{"compound": "cubic titanium tantalum carbide (Ti₃TaC₄)", "space_group": "Pm-3m, no. 221", "method": "r²SCAN", "heat of formation [eV per atom]": -0.96}
{"compound": "hexagonal Mo₃Hf₃Ge₂As", "space_group": "P-62m, no. 189", "method": "r²SCAN", "heat of formation [eV per atom]": -0.58}
{"compound": "orthorhombic LiSi₂N₃", "space_group": "Cmc2₁, no. 36", "method": "r²SCAN", "heat of formation [eV per atom]": -1.32}
{"compound": "RbTlH2S2", "space_group": "I4/m", "method": "HSE06", "heat of formation [eV per atom]": -0.53}